DFT results

formula; case; functional; remark; solute binding energy relative to a substitutional site in bulk NiSi, negative if bound [eV]
Ti substituting for Si at the (011) twin boundary in MnP-type NiSi; substituting for Si 2.0 Å from the boundary plane, one solute atom per 0.66 nm²; r²SCAN; not checked against measurements; 0.25